Simulation summary

| Crystal | Space group | Method | Result |
|---|---|---|---|
| MgCd7Te8 | #216 | GW (G₀W₀@r²SCAN) | quasiparticle residue at the top of the valence band 0.78; quasiparticle renormalization factor Z at the CBM 0.80; theoretical SOC-corrected band gap 1.73 eV |
| Cu2InAlSe3S | #1 | GW (G₀W₀@r²SCAN) | quasiparticle residue at the top of the valence band 0.70; quasiparticle renormalization factor Z at the CBM 0.78 |
| Sr2CuGaO3S | #129 | GW (G₀W₀@r²SCAN) | quasiparticle residue at the top of the valence band 0.74; quasiparticle renormalization factor Z at the CBM 0.82 |
| AgCuGa2Te2Se2 | #5 | GW (G₀W₀@r²SCAN) | quasiparticle residue at the top of the valence band 0.72; quasiparticle renormalization factor Z at the CBM 0.77 |
| Sb4As2Se3 | #12 | GW (G₀W₀@HSE06) | quasiparticle residue at the top of the valence band 0.76; quasiparticle renormalization factor Z at the CBM 0.77 |
| Ag2ZnSiO4 | I-4 | GW (G₀W₀@r²SCAN) | quasiparticle residue at the top of the valence band 0.76; quasiparticle renormalization factor Z at the CBM 0.82 |
| SrCaAg2P2 | #164 | GW (G₀W₀@r²SCAN) | quasiparticle residue at the top of the valence band 0.75; quasiparticle renormalization factor Z at the CBM 0.76 |
| Ag2HgSnTeSe3 | #8 | GW (G₀W₀@HSE06) | quasiparticle residue at the top of the valence band 0.71; quasiparticle renormalization factor Z at the CBM 0.73 |
| Sr6Cu3N5 | #105 | GW (G₀W₀@r²SCAN) | quasiparticle residue at the top of the valence band 0.69; quasiparticle renormalization factor Z at the CBM 0.77 |
| Sr3InRhO6 | R-3c | GW (G₀W₀@r²SCAN) | quasiparticle residue at the top of the valence band 0.75; quasiparticle renormalization factor Z at the CBM 0.82 |
| AgCuIn2S4 | #121 | GW (G₀W₀@r²SCAN) | quasiparticle residue at the top of the valence band 0.65; quasiparticle renormalization factor Z at the CBM 0.71 |
| Cu4P3Se4 | P-1 | GW (G₀W₀@r²SCAN) | quasiparticle residue at the top of the valence band 0.73; quasiparticle renormalization factor Z at the CBM 0.76 |